DFT results

formula, symmetry, system, functional, remark, result
Si(001) with an overlayer of SiO2 (model 2), -, "Si atom (bonded to 3 Si at 2.35 to 2.41 Å; 0.0 Å from the defect's centre; 0.9 Å into the Si from the interface) at a Si dangling bond (backed by three Si, a model of the Pb1 centre) (charge -1; 0.9 Å into the Si from the interface) in a stack", HSE06 ΔSCF, atoms' shifts narrowly missed their lab check; one small model of the interface; the frozen core made Si's shifts 12% too large in test molecules, core-level Si 2p binding-energy shift (relative to the same atom without the defect) -1.70 eV
4H-SiC, P63mc, "Si on C's site next to interstitial H, 4H polytype, charge -1, on the C site with 4 Si at 1.89 Å, atom: Si with 4 Si at 2.15 to 2.19 Å, part of the defect", r²SCAN ΔSCF, such values missed their lab check; the frozen core may make Si's shifts 10 to 20% too large, core-level Si 2p binding-energy shift (relative to the mean over Si's sites in the perfect crystal) -3.76 eV; initial-state part of the Si 2p shift (relative to the mean over Si's sites in the perfect crystal) -3.45 eV; final-state (screening) part of the Si 2p shift (relative to the mean over Si's sites in the perfect crystal) -0.31 eV
β-Si3N4, -, "S_N center, charge +1, on the N site with 3 Si at 1.73 Å, atom: Si with 3 N at 1.69 to 1.70 Å and 1 S at 2.10 Å, 2.1 Å from the defect", r²SCAN ΔSCF, such values missed their lab check; the frozen core may make Si's shifts 10 to 20% too large, core-level Si 2p binding-energy shift (relative to the perfect crystal) 0.65 eV; initial-state part of the Si 2p shift (relative to the perfect crystal) 0.78 eV; final-state (screening) part of the Si 2p shift (relative to the perfect crystal) -0.13 eV
diamond cubic Si, Fd-3m, "Cl_i–S_Si pair, charge +1, atom: Si with 3 Si at 2.33 to 2.38 Å, 1 S at 2.34 Å and 1 Cl at 3.00 Å, 2.3 Å from the defect", r²SCAN ΔSCF, such values missed their lab check; one k-point can split like atoms by about 0.3 eV; the frozen core may make Si's shifts 10 to 20% too large, core-level Si 2p binding-energy shift (relative to the perfect crystal) 1.01 eV; initial-state part of the Si 2p shift (relative to the perfect crystal) 1.11 eV; final-state (screening) part of the Si 2p shift (relative to the perfect crystal) -0.10 eV
HfO2/SiO2/Si(001) stack with Al doping in the dielectric, -, mean line of the regular Si atoms inside the amorphous SiO2 on the channel's lower face in a stack, PBEsol ΔSCF on HSE06 geometries, one small model of the interface; the frozen core made Si's shifts 12% too large in test molecules; includes this model's interface dipole, core-level Si 2p binding-energy shift (relative to the mean line inside the Si) 3.70 eV
GaN with Si3N4 films on its polar faces, -, Si atom (bonded to 2 N at 1.75 to 1.82 Å and 2 Si at 2.30 to 2.47 Å; 0.8 Å from the defect's centre; 3.9 Å into the amorphous Si3N4 from the interface at the Ga face (0001) of GaN) at an N vacancy (charge -1; 3.7 Å into the amorphous Si3N4 from the interface at the Ga face (0001) of GaN) in a stack, PBEsol ΔSCF on HSE06 geometries, atoms' shifts narrowly missed their lab check; one small model of the interface; includes a wider rearrangement of the stack; atoms move off their sites; the frozen core made Si's shifts 12% too large in test molecules, core-level Si 2p binding-energy shift (relative to the mean line inside the amorphous Si3N4 without the defect) -2.04 eV; initial-state part of the Si 2p shift (relative to the mean line inside the amorphous Si3N4 without the defect) -1.46 eV; final-state (screening) part of the Si 2p shift (relative to the mean line inside the amorphous Si3N4 without the defect) -0.58 eV
SiO2/4H-SiC (polar faces), -, Si atom (bonded to 3 O at 1.61 to 1.64 Å and 1 C at 1.90 Å; 2.4 Å from the defect's centre; 1.2 Å into the amorphous SiO2 from the interface at the C face (000-1) of 4H-SiC) at interstitial C (charge -1; spin moment 1 μB; 1.8 Å into the amorphous SiO2 from the interface at the C face (000-1) of 4H-SiC) in a stack, HSE06 ΔSCF, atoms' shifts narrowly missed their lab check; one small model of the interface; the mean of any spin-split line; the frozen core made Si's shifts 12% too large in test molecules; includes this model's interface dipole, core-level Si 2p binding-energy shift (relative to the mean line inside the 4H-SiC without the defect) 0.65 eV
alpha-quartz SiO2, -, "F_i–S_O pair, charge +1, atom: Si with 3 O at 1.58 to 1.59 Å and 1 S at 2.23 Å, 2.2 Å from the defect", r²SCAN ΔSCF, such values missed their lab check; the frozen core may make Si's shifts 10 to 20% too large, core-level Si 2p binding-energy shift (relative to the perfect crystal) 1.21 eV; initial-state part of the Si 2p shift (relative to the perfect crystal) 1.60 eV; final-state (screening) part of the Si 2p shift (relative to the perfect crystal) -0.39 eV
Si4O5N2 on Si(001), -, Si atom (bonded to 2 O at 1.64 to 1.65 Å and 2 Si at 2.37 to 2.41 Å; 2.9 Å from the defect's centre; 0.6 Å into the Si from the interface) at interstitial H (charge +1; 1.7 Å into the amorphous Si4O5N2 from the interface) in a stack, HSE06 ΔSCF, atoms' shifts narrowly missed their lab check; one small model of the interface; the frozen core made Si's shifts 12% too large in test molecules, core-level Si 2p binding-energy shift (relative to the mean line inside the Si without the defect) 2.48 eV
SiO2/Si3N4, -, Si atom (bonded to 3 O at 1.61 to 1.63 Å and 1 Si at 2.63 Å; 1.5 Å from the defect's centre; 3.4 Å into the amorphous SiO2 from the interface) at an O vacancy (charge 0; 2.7 Å into the amorphous SiO2 from the interface) in a stack, r²SCAN ΔSCF on HSE06 geometries, atoms' shifts narrowly missed their lab check; one small model of the interface; the frozen core made Si's shifts 12% too large in test molecules, core-level Si 2p binding-energy shift (relative to the same atom without the defect) -0.86 eV
wurtzite ZnO, P63mc, "N on O's site next to Si on Zn's site, charge +1, atom: Si with 1 N at 1.69 Å and 3 O at 1.69 Å, part of the defect", HSE06 ΔSCF on r²SCAN geometries, such values missed their lab check; the frozen core may make Si's shifts 10 to 20% too large, core-level Si 2p binding-energy shift (relative to Si on Zn's site at charge +2) -1.15 eV
bilayer of a-HfO2 on top of a-SiO2, -, Si atom (bonded to 4 O at 1.60 to 1.65 Å; 3.4 Å from the defect's centre; 2.3 Å into the amorphous SiO2 from the interface) at interstitial H (charge +1; 2.1 Å into the amorphous SiO2 from the interface) in a stack, PBEsol ΔSCF on HSE06 geometries, atoms' shifts narrowly missed their lab check; one small model of the interface; the frozen core made Si's shifts 12% too large in test molecules; not converged with the cell's size, core-level Si 2p binding-energy shift (relative to the mean line inside the amorphous SiO2 without the defect) 0.18 eV; initial-state part of the Si 2p shift (relative to the mean line inside the amorphous SiO2 without the defect) 0.41 eV